Simulation summary

Calculations on ScRbGeBr6 (space group P312) with r²SCAN (remark: doubtful) yield a direction-averaged hole mass m_h (harmonic mean) of 6.078 mₑ.

Calculations on a substitutional Au impurity at the Mn site (AuMn) in Heusler Co2MnSi (space group Fm-3m) (1 out of 8) with GGA-PBEsol yield an electronic density of states near the Fermi level (within about 0.4 eV) of 0.516 states/eV per atom, a DOS spin polarization near E_F of 32.46 %, a total spin moment m_s of the cell of 34.57 μ_B and a max. atomic spin moment m_s of 2.893 μ_B.

With r²SCAN, we obtain for AgCo4WNb2 (space group Pmmm) a lattice parameter a of 3.729 Å, a unit-cell edge length b of 3.823 Å, a unit-cell edge length c of 7.518 Å, a density ρ of 11.05 g/cm³, a mean nearest-neighbour distance of 2.569 Å and a mean Ag–neighbor distance (12 nearest neighbors) of 2.741 Å.

Calculations on a substitutional S impurity at the O site (SO) (next to 1 Cd and 5 Mg) in ordered Mg0.75Cd0.25O (space group Cmmm) (1 out of 16) with r²SCAN yield a substitution energy of 3.8 eV.

With HSE, we obtain for the TaTiSi (1 0 0) surface (space group P4/nmm) (10.7 Å thick film) an electronic density of states near the Fermi level (within about 0.2 eV) of 0.534 states/eV per atom.

With HSE, we obtain for the RuSbAs (0 1 0) surface (space group P21/c) (12.8 Å thick film) a computed E_gap of 0.6 eV.

With r²SCAN, we obtain for HfZrO (space group Cmmm) a volume per atom of 16 Å³ per atom.

Calculations on Ga2La6BC (space group Cm) with r²SCAN yield a mean C–neighbor distance (6 nearest neighbors) of 2.639 Å and a mean B–neighbor distance (6 nearest neighbors) of 2.710 Å.

With HISS, we obtain for the Au2ZrMg3 (1 1 0) surface (space group Pmc21) (8.1 Å thick film) (remark: doubtful: it includes the strain energy of another functional's geometry) a specific surface energy of 1.2 J m⁻².

Calculations on a substitutional Sb impurity at the Si site (SbSi) in RhLaMgSi2 (space group I-4m2) (1 out of 10) with HSE yield an electronic density of states near the Fermi level (within about 0.4 eV) of 0.305 states/eV per atom.

With HSE, we obtain for Au3SnNb8C4 (space group Imm2) an electronic density of states near the Fermi level (within about 0.4 eV) of 0.356 states/eV per atom and a mixing enthalpy with respect to P63/mmc Nb2AuC and P63/mmc Nb2SnC of -34.26 meV atom⁻¹.

Calculations on CaSrBa2O4 (space group P2/m) with DSH yield a computed largest energy gap near the Fermi level of 5.151 eV and a computed energy gap between occupied and unoccupied states of 5.151 eV.

With r²SCAN, we obtain for a substitutional In impurity at the Si site (InSi) (site 6 of 6) in Ge4Si3 (space group Imm2) (1 out of 12) a substitution energy of 0.8 eV.

With HSE, we obtain for a neutral Hf-site vacancy (VHf) in ZrHfSbAs (space group P-6m2) (32 atoms per supercell) an electronic density of states near the Fermi level (within about 0.4 eV) of 0.357 states/eV per atom.

With MACE-MPA-0 (machine-learned potential), we obtain for InAl3Ge4O14 (space group R-3m) a volume per atom of 10 Å³ per atom.

With r²SCAN, we obtain for a substitutional S impurity at the Se site (SSe) (next to 3 Li, 2 Mn and 1 Sc) in MnScLi2Se4 (space group P2/m) (1 out of 16) an electronic density of states near the Fermi level (within about 0.4 eV) of 0.207 states/eV per atom, a DOS spin polarization near E_F of 95.50 %, a total spin moment m_s of the cell of 16 μ_B and a max. atomic spin moment m_s of 4.004 μ_B.

With HSEsol, we obtain for CuMnRhSe4 (space group Imma) (remark: not the ground state) a max. atomic spin moment m_s of 3.873 μ_B.

With mBEEF, we obtain for a neutral Si-site vacancy (v_Si) (next to 4 Si, 1 Ti and 3 V) in VTiSi4 (space group C2/m) (36 atoms per supercell) an electronic density of states near the Fermi level (within about 0.4 eV) of 0.339 states/eV per atom.

Calculations on the Pt2YGe (0 0 1) surface (space group Pnma) (8.3 Å thick film) with r²SCAN yield a mean nearest-neighbour distance of 2.593 Å, a geometric slab thickness excluding atomic radii of 7.136 Å and a separation of the closest pair of atoms of 2.453 Å.

Calculations on the CuRhTi (1 1 0) surface (space group I4mm) (6.7 Å thick film) with r²SCAN yield a specific surface energy of 1.9 J m⁻².

With GGA-PBEsol, we obtain for the Bi4Y5S (1 1 0) surface (space group I4/m) (20.4 Å thick film) an electronic density of states near the Fermi level (within about 0.2 eV) of 0.306 states/eV per atom.

Calculations on the Al6Cu2RuW (0 1 0) surface (space group Amm2) (6.4 Å thick film) with HISS+SOC (remark: doubtful: it includes the strain energy of another functional's geometry) yield a specific surface energy of 1.5 J m⁻².

When SiO2 (phase not stated) is measured, the band gap is 9.0 eV (300 K). Calculations on SiO2 (space group C2) with WC yield a computed largest energy gap near the Fermi level of 5.829 eV and a computed energy gap between occupied and unoccupied states of 5.829 eV.

With rSCAN, we obtain for Al3B2As5 (space group Cm) a computed largest energy gap near the Fermi level of 1.000 eV and a computed energy gap between occupied and unoccupied states of 1.000 eV.